Calculated properties

## KEu2Si4O10F in P21/c
r2SCAN results
distance to the next valence band of its spin: 0.00 eV